Computed values

## Mn₃Pd(211) (space group Pm-3n, No. 223)
r2SCAN meta-GGA results
electron work function: 3.82 eV

## Li₂BaGe(011) (space group Pmmn, No. 59)
r2SCAN meta-GGA results
electron work function: 1.79 eV

## chromium germanium carbide MAX phase(10-10)
r2SCAN meta-GGA results
electron work function: 4.36 eV

## CoNiB(101) (space group Pnma, No. 62)
r2SCAN meta-GGA results
electron work function: 5.02 eV

## SrLa₃Ni₂N₄(010) (space group Amm2, No. 38)
DFT (PBEsol) results
electron work function: 2.65 eV

## chromium disilicide(001) (space group I4/mmm, No. 139), spin polarization neglected
DFT (PBEsol) results
electron work function: 4.42 eV
expt.: CrSi2 (C40, P6222): work function = 3.9 eV

## MoCo(10-2) (space group P2₁/m, No. 11)
DFT (PBEsol) results
electron work function: 4.31 eV

## Fe₂Ge(100) (space group Pbcm, No. 57)
r2SCAN+rVV10 results
electron work function: 4.58 eV

## TcAs₄(001) (space group P-1, No. 2)
r2SCAN meta-GGA results
electron work function: 5.08 eV

## Nb₆BeSn(211) (space group Pm-3, No. 200)
r2SCAN meta-GGA results
electron work function: 3.81 eV

## Co3Zn (space group Fm-3m), (331) surface
r2SCAN meta-GGA results
electron work function: 4.65 eV

## NiPd₅P(113) (space group P4/mmm, No. 123)
r2SCAN meta-GGA results
electron work function: 4.87 eV